- YCo₉Si₂ (I4₁/amd, #141): r2SCAN μ_0M_s 1.02 T, spin polarization at EF -38 %